Simulation summary

[r2SCAN meta-GGA] Mg2WIr5B2 (space group P4/mbm, tetragonal): ω_p = 3.56 eV, √⟨v_F²⟩ = 6.14 ×10⁵ m/s, ρ·λ = 24.6 ×10⁻¹⁶ Ω m², smallest principal plasma frequency = 2.84 eV, max. plasma freq. = 4.68 eV, ρ_0λ along the best axis = 12.8 ×10⁻¹⁶ Ω m²
[r2SCAN meta-GGA] CaPdSi (space group P2_13, cubic): ω_p = 2.68 eV, √⟨v_F²⟩ = 5.21 ×10⁵ m/s, ρ·λ = 36.7 ×10⁻¹⁶ Ω m²
[r2SCAN meta-GGA] Zr3Co2Zn (space group P4/mmm, tetragonal): ω_p = 2.59 eV, √⟨v_F²⟩ = 3.41 ×10⁵ m/s, ρ·λ = 27.2 ×10⁻¹⁶ Ω m², smallest principal plasma frequency = 1.46 eV, max. plasma freq. = 3.00 eV, ρ_0λ along the best axis = 20.7 ×10⁻¹⁶ Ω m²
[r2SCAN meta-GGA] Y2VCoSi2C (space group Cm): ω_p = 1.63 eV, √⟨v_F²⟩ = 1.93 ×10⁵ m/s, ρ·λ = 38.7 ×10⁻¹⁶ Ω m², smallest principal plasma frequency = 1.01 eV, max. plasma freq. = 2.01 eV, ρ_0λ along the best axis = 26.7 ×10⁻¹⁶ Ω m²